Computed values

HgCdPBr [Pmm2], +1.5% uniaxial strain along [010] / PBE+D3 / calculated minimum direct energy gap 1.083 eV
ordered PbZr<sub>0.5</sub>Ti<sub>0.5</sub>O<sub>3</sub> [P4/mmm], started as Cmmm / PBEsol0 (remark: doubtful: the step to a band edge, which was taken from another method's bands, may not hold here) / calculated minimum direct energy gap 4.312 eV
24R-SiC / r2SCAN / calculated minimum direct energy gap 3.247 eV; vs observed: SiC (cubic, F-43m): smallest direct gap 6.0 eV (300 K)
Ga8P3As3Sb2 [Pm] / PBE0@PBE (remark: doubtful: a single step from semilocal orbitals may not be sound here) / calculated minimum direct energy gap 1.481 eV